Calculated properties

* rock-salt calcium monosulfide: r2SCAN net spin moment 0.00 μB/atom
* trisodium yttrium hexafluoride [#4]: r2SCAN net spin moment 0.00 μB/atom
* Mg2Pt2B [#127]: PBEsol net spin moment 0.00 μB/atom
* LiBeAs [#129]: r2SCAN net spin moment 0.00 μB/atom
* Ag3CuBr4 [#215]: r2SCAN+rVV10 net spin moment 0.00 μB/atom
* NaLiCl2 [#166]: r2SCAN+rVV10 net spin moment 0.00 μB/atom
* cubic perovskite YRh3B: r2SCAN (remark: the magnetic order is undecided) net spin moment 0.12 μB/atom
* YCuOS [P4/nmm]: r2SCAN+rVV10 net spin moment 0.00 μB/atom
* TlBr [P63/mmc]: r2SCAN+rVV10 net spin moment 0.00 μB/atom
* CdBeTe2 [#122]: vdW-DF3-opt2 net spin moment 0.00 μB/atom
* tungsten mononitride [#221]: r2SCAN net spin moment 0.00 μB/atom
* CaPd3P [#129]: r2SCAN net spin moment 0.00 μB/atom
* NaNbN2 [#227]: r2SCAN+rVV10 net spin moment 0.00 μB/atom
* NaLi(BF4)2 [#119]: r2SCAN net spin moment 0.00 μB/atom
* CaCdZn4 [#187]: r2SCAN net spin moment 0.00 μB/atom
* cubic barium zirconium oxide: PBEsol net spin moment 0.00 μB/atom
* NaLiNb2N4 [#166]: r2SCAN net spin moment 0.00 μB/atom
* MgF2 [I41/amd]: r2SCAN net spin moment 0.00 μB/atom
* Cs2LiCrCl6 [Fm-3m]: r2SCAN+rVV10 net spin moment 0.00 μB/atom
* V6IrGa [#200]: r2SCAN net spin moment 0.00 μB/atom
* CsAlP2O7 [#14]: r2SCAN+rVV10 net spin moment 0.00 μB/atom
* MgBCH [#31]: r2SCAN net spin moment 0.00 μB/atom
* PtCuBe5 [#187]: r2SCAN net spin moment 0.00 μB/atom
* BaAcAgO3 [#59]: r2SCAN net spin moment 0.00 μB/atom